First-principles data

According to DFT (PBEsol), FeB-type ZrSi has a density of states within about 0.4 eV of the Fermi energy of 0.308 states/eV per atom. At the PBEsol+D3 level, an ultrathin sheet of GaTlS2 (P3m1) (2 layers) (remark: doubtful) shows an electron affinity of 5.99 eV.